First-principles data

* Ba2(CN2)F2 in Cmce, orthorhombic, temperature: 900, bands: hse06, carriers: holes, doping: 19: AMSET without the carriers' screening of phonons (r2SCAN's bands fitted to HSE06's, with spin-orbit coupling) AMSET-predicted Seebeck coefficient α at n_h = 10¹⁹ cm⁻³ and T = 900 K 560 μV K⁻¹, AMSET power factor S²σ at optimal hole doping at 900 K 0.9 μW/(cm K²), AMSET best-axis power factor S²σ at optimal hole doping at 900 K 1.3 μW/(cm K²), thermoelectric power factor (PF) anisotropy ratio, best/worst axis, with hole doping optimized for the best axis (AMSET, T = 900 K) 59.6, peak p-type ZT at 900 K with an assumed lattice thermal conductivity 0.08
* Zn3In2Te6 in C2, monoclinic, temperature: 900, bands: hse06, carriers: holes, doping: 19: AMSET without the carriers' screening of phonons (r2SCAN's bands fitted to HSE06's, with spin-orbit coupling) AMSET-predicted Seebeck coefficient α at n_h = 10¹⁹ cm⁻³ and T = 900 K 422 μV K⁻¹, AMSET power factor S²σ at optimal hole doping at 900 K 13.7 μW/(cm K²), AMSET best-axis power factor S²σ at optimal hole doping at 900 K 15.7 μW/(cm K²), thermoelectric power factor (PF) anisotropy ratio, best/worst axis, with hole doping optimized for the best axis (AMSET, T = 900 K) 1.3, peak p-type ZT at 900 K with an assumed lattice thermal conductivity 0.79
* SrGa4Se7 in Pc, monoclinic, temperature: 900, bands: hse06, carriers: holes, doping: 19: AMSET without the carriers' screening of phonons (r2SCAN's bands fitted to HSE06's, with spin-orbit coupling) AMSET-predicted Seebeck coefficient α at n_h = 10¹⁹ cm⁻³ and T = 900 K 532 μV K⁻¹, AMSET power factor S²σ at optimal hole doping at 900 K 1.7 μW/(cm K²), AMSET best-axis power factor S²σ at optimal hole doping at 900 K 3.9 μW/(cm K²), thermoelectric power factor (PF) anisotropy ratio, best/worst axis, with hole doping optimized for the best axis (AMSET, T = 900 K) 8.6, peak p-type ZT at 900 K with an assumed lattice thermal conductivity 0.15
* YZrO3 in C2, monoclinic: AMSET without the carriers' screening of phonons (r2SCAN's bands fitted to HSE06's, with spin-orbit coupling) AMSET-predicted Seebeck coefficient α at n_h = 10¹⁹ cm⁻³ and T = 900 K 548 μV K⁻¹
* AgZn2InS4 in I-4, tetragonal, temperature: 900, bands: hse06, carriers: holes, doping: 19: AMSET without the carriers' screening of phonons (r2SCAN's bands fitted to HSE06's, with spin-orbit coupling) AMSET-predicted Seebeck coefficient α at n_h = 10¹⁹ cm⁻³ and T = 900 K 556 μV K⁻¹, AMSET power factor S²σ at optimal hole doping at 900 K 14.2 μW/(cm K²), AMSET best-axis power factor S²σ at optimal hole doping at 900 K 15.0 μW/(cm K²), thermoelectric power factor (PF) anisotropy ratio, best/worst axis, with hole doping optimized for the best axis (AMSET, T = 900 K) 1.2, peak p-type ZT at 900 K with an assumed lattice thermal conductivity 0.87
* GeSeS in I2_12_12_1, orthorhombic, temperature: 900, bands: hse06, carriers: holes, doping: 19: AMSET without the carriers' screening of phonons (r2SCAN's bands fitted to HSE06's, with spin-orbit coupling) AMSET-predicted Seebeck coefficient α at n_h = 10¹⁹ cm⁻³ and T = 900 K 549 μV K⁻¹, AMSET power factor S²σ at optimal hole doping at 900 K 4.9 μW/(cm K²), AMSET best-axis power factor S²σ at optimal hole doping at 900 K 6.8 μW/(cm K²), thermoelectric power factor (PF) anisotropy ratio, best/worst axis, with hole doping optimized for the best axis (AMSET, T = 900 K) 2.0, peak p-type ZT at 900 K with an assumed lattice thermal conductivity 0.37
* NbI2Cl2 in Immm, temperature: 900, bands: hse06, carriers: holes, doping: 19: AMSET without the carriers' screening of phonons (r2SCAN's bands fitted to HSE06's, without spin-orbit coupling) AMSET-predicted Seebeck coefficient α at n_h = 10¹⁹ cm⁻³ and T = 900 K 579 μV K⁻¹, AMSET power factor S²σ at optimal hole doping at 900 K 1.1 μW/(cm K²), AMSET best-axis power factor S²σ at optimal hole doping at 900 K 2.4 μW/(cm K²), thermoelectric power factor (PF) anisotropy ratio, best/worst axis, with hole doping optimized for the best axis (AMSET, T = 900 K) 7.1, peak p-type ZT at 900 K with an assumed lattice thermal conductivity 0.09
* MgSb4Se7 in P-3m1, temperature: 900, bands: hse06, carriers: holes, doping: 19: AMSET without the carriers' screening of phonons (r2SCAN's bands fitted to HSE06's, with spin-orbit coupling) AMSET-predicted Seebeck coefficient α at n_h = 10¹⁹ cm⁻³ and T = 900 K 237 μV K⁻¹, AMSET power factor S²σ at optimal hole doping at 900 K 5.1 μW/(cm K²), AMSET best-axis power factor S²σ at optimal hole doping at 900 K 7.9 μW/(cm K²), thermoelectric power factor (PF) anisotropy ratio, best/worst axis, with hole doping optimized for the best axis (AMSET, T = 900 K) 7.8, peak p-type ZT at 900 K with an assumed lattice thermal conductivity 0.24
* tungsten(IV) selenide in R3m, rhombohedral: AMSET without the carriers' screening of phonons (r2SCAN's bands fitted to HSE06's, with spin-orbit coupling) AMSET-predicted Seebeck coefficient α at n_h = 10¹⁹ cm⁻³ and T = 900 K 435 μV K⁻¹, hole POP scattering rate at 900 K (undoped crystal) 4.7 per ps, relative contribution of polar optical phonons to hole scattering in the pure crystal at 900 K 25 %
* Cu2MgGeTe4 in I-42m, tetragonal, temperature: 900, bands: hse06, carriers: holes, doping: 19: AMSET without the carriers' screening of phonons (r2SCAN's bands fitted to HSE06's, with spin-orbit coupling) AMSET-predicted Seebeck coefficient α at n_h = 10¹⁹ cm⁻³ and T = 900 K 401 μV K⁻¹, AMSET power factor S²σ at optimal hole doping at 900 K 41.2 μW/(cm K²), AMSET best-axis power factor S²σ at optimal hole doping at 900 K 41.9 μW/(cm K²), thermoelectric power factor (PF) anisotropy ratio, best/worst axis, with hole doping optimized for the best axis (AMSET, T = 900 K) 1.1, peak p-type ZT at 900 K with an assumed lattice thermal conductivity 1.73
* Zn2PbSiAs4 in I-4, tetragonal, temperature: 900, bands: hse06, carriers: holes, doping: 19: AMSET without the carriers' screening of phonons (r2SCAN's bands fitted to HSE06's, with spin-orbit coupling) AMSET-predicted Seebeck coefficient α at n_h = 10¹⁹ cm⁻³ and T = 900 K 395 μV K⁻¹, AMSET power factor S²σ at optimal hole doping at 900 K 56.0 μW/(cm K²), AMSET best-axis power factor S²σ at optimal hole doping at 900 K 56.9 μW/(cm K²), thermoelectric power factor (PF) anisotropy ratio, best/worst axis, with hole doping optimized for the best axis (AMSET, T = 900 K) 1.0, peak p-type ZT at 900 K with an assumed lattice thermal conductivity 1.74
* Ba3SbBO3 in P6_3/mmc, hexagonal, temperature: 900, bands: hse06, carriers: holes, doping: 19: AMSET without the carriers' screening of phonons (r2SCAN's bands fitted to HSE06's, without spin-orbit coupling) AMSET-predicted Seebeck coefficient α at n_h = 10¹⁹ cm⁻³ and T = 900 K 522 μV K⁻¹, AMSET power factor S²σ at optimal hole doping at 900 K 4.3 μW/(cm K²), AMSET best-axis power factor S²σ at optimal hole doping at 900 K 10.4 μW/(cm K²), thermoelectric power factor (PF) anisotropy ratio, best/worst axis, with hole doping optimized for the best axis (AMSET, T = 900 K) 8.1, peak p-type ZT at 900 K with an assumed lattice thermal conductivity 0.35